First-principles data

Compound; Case; Functional; Remark; Peak cross-section of the O K-edge absorption (1st of 3 peaks) [Mb]; Peak cross-section of the O K-edge absorption (2nd of 3 peaks) [Mb]; Peak cross-section of the O K-edge absorption (3rd of 3 peaks) [Mb]
amorphous InGaZnO4 of low density (4.75 g/cm³); "O atom (neighbours Zn at 1.85 Å (which has 3 O), Ga at 1.90 Å (4 O), In at 2.12 Å (3 O); 2.68 Å from the defect) at an O vacancy (charge 0; the missing O was bonded to 2 In and 1 Zn; nearest metals In at 2.1 Å, In at 2.2 Å, Zn at 2.5 Å, Zn at 2.8 Å and Zn at 3.6 Å), 1 eV broadening, energy scale calibrated to ZnO's measured peak"; r²SCAN with half a core hole; "not checked against measurements; a learned potential made the glass"; 1.19; 0.54; 0.51